HSE06 gives RbLiGe2S5 in P2221 a calculated E_g of 3.10 eV.
DD-RSH-CAM with spin-orbit coupling predicts that F2 Hg4 O1 in I-42d, no. 122 has a calculated E_g of 2.38 eV.